Computed values

With r²SCAN, we obtain for the (010) face of Br₂Yb (Pnnm) (13.5 Å thick film) (remark: 4f levels left out) an IP of 7.7 eV.
Calculations on a neutral vacancy on the cobalt sublattice (V(Co)) in CoO₆OsSr₂ (I4/m) (40 atoms per supercell) with PBEsol (remark: doubtful) yield a density of electronic states g(E) within roughly 0.4 eV on either side of the Fermi level of 0.597 states/eV per atom, a near-EF spin polarization of -20.65 %, a total spin magnetic moment of the cell of 7.465 Bohr magnetons and a maximum local spin moment of 2.558 Bohr magnetons.